DFT results

compound	symmetry	theory	Fermi-level density of states [per eV per atom]
BC2Hf4	Cmcm, #63	r2SCAN	0.42